DFT results

compound	space group	system	experimental value	theory	remark	energy of formation [eV/atom]
In₂GaAlS₄	I4̄, #82	-	-	WC	doubtful: it includes the strain energy of another functional's geometry	-0.60
TaCoGa₂	Cmcm, #63	-	-	vdW-DF2	-	0.01
Fe₂Ni₅Zn	I4/mmm, #139	-	-	optPBE-vdW	doubtful: it includes the strain energy of another functional's geometry	-0.07
AlAs	Cmcm, #63	-	AlAs (cubic, F-43m): formation enthalpy = -116.3 kJ/mol (298 K)	DFT (PBEsol)	-	-0.24
In3AuAl2Sb6	Pmm2	-	-	DFT (PBEsol)	-	-0.01
SrNi₂Sb₂	I4/mmm, #139	-	-	DFT (PBEsol)	-	-0.55
InGa₂Al₄P₇	Imm2, #44	-	-	DFT (PBEsol)	-	-0.46
HfWCN	P3m1, #156	-	-	RPA@r2SCAN	-	-0.38
Cd₄PbS₃Te₂	Cm, #8	-	-	MACE-MPA-0 (machine-learned potential)	-	-0.47
KAuS₂O₈	P1̄, #2	-	-	r2SCAN meta-GGA	doubtful: it includes the strain energy of another functional's geometry	-1.36
BaNb₅O₈	P4/m, #83	-	-	DFT (PBEsol)	-	-2.58
Ba₃Fe₂PbO₉	P3̄m1, #164	-	-	DFT-LDA	not the ground state; doubtful: it includes the strain energy of another functional's geometry	-2.16
Ge3SeTe2	P3m1	-	-	BLYP	doubtful: it relaxed to a cell whose proportions differ from the given one's by over 8%	-0.17
Mg₃Zr₂TaZn₃Sn₃	P1̄, #2	P-1 order with 56% unlike pairs	-	HSE06 hybrid DFT	doubtful: it includes the strain energy of another functional's geometry	-0.19
EuGe₃	P6₃/mmc, #194	-	-	r2SCAN meta-GGA	-	-0.37
C₁₀H₄I₂N₄S₄	P2₁/c, #14	-	-	TM	doubtful: it includes the strain energy of another functional's geometry	0.19